DFT results

Mo2 Ta1 Ti1(110) surface in No. 99, d_slab = 6.7 Å; hybrid DFT (HSE06) (remark: doubtful: it includes the strain energy of another functional's geometry); surface energy: 2.80 J/m²
Ag1 Pd1 Sr2(110) surface in No. 123, d_slab = 10.6 Å; HISS (remark: doubtful: it includes the strain energy of another functional's geometry); surface energy: 0.49 J/m²
Co3 Ni2 Pd1(11-20) surface in No. 156, d_slab = 5.1 Å; SOGGA (remark: doubtful: it includes the strain energy of another functional's geometry); surface energy: 2.55 J/m²
In1 N1 Zr2(11-20) surface in No. 166, d_slab = 9.8 Å; PET-MAD-S 1.6 (machine-learned potential); surface energy: 1.85 J/m²
Co2 Si2 Y1(100) surface in No. 139, d_slab = 7.7 Å; DFT-LDA (remark: doubtful: it includes the strain energy of another functional's geometry); surface energy: 2.45 J/m²
Au1 Pd2 Y2(100) surface in No. 127, d_slab = 3.7 Å; hybrid DFT (HSE06) (remark: doubtful: it includes the strain energy of another functional's geometry); surface energy: 1.31 J/m²
As1 Ir1 Te1(100) surface in No. 31, d_slab = 13.8 Å; hybrid DFT (HSE06) (remark: doubtful: it includes the strain energy of another functional's geometry); surface energy: 1.48 J/m²
Ba4Mg3Ag in P4/mmm, (110) surface, 11.9 Å film; HISS (remark: doubtful: it includes the strain energy of another functional's geometry); surface energy: 0.40 J/m²
C2 Nb1 Ta2 W1(11-20) surface in No. 156, d_slab = 6.2 Å; PET-OMat-S (machine-learned potential); surface energy: 3.16 J/m²
Ba1 O2 Sr1(11-20) surface in No. 187, d_slab = 7.3 Å; MACE-MPA-0 (machine-learned potential); surface energy: 0.62 J/m²
Cu1 K1 Te1(11-20) surface in No. 194, d_slab = 11.0 Å; hybrid DFT (HSE06); surface energy: 0.32 J/m²
LaRu2GeP in I4mm, (100) surface, 8.3 Å film; hybrid DFT (HSE06) (remark: doubtful: it includes the strain energy of another functional's geometry); surface energy: 1.87 J/m²
La2NTe in P4/nmm, (100) surface, 9.4 Å film; DFT (r2SCAN); surface energy: 0.67 J/m²
H6 Os1 Sr2(110) surface in No. 225, d_slab = 5.3 Å; PET-OMAD-S (machine-learned potential); surface energy: 0.62 J/m²
TiAu2Zn2 in Cmcm, (110) surface, 8.2 Å film; HSEsol (remark: doubtful: it includes the strain energy of another functional's geometry); surface energy: 1.63 J/m²
orthorhombic perovskite CdSnO3(100) surface, d_slab = 8.4 Å; hybrid DFT (HSE06); surface energy: 1.19 J/m²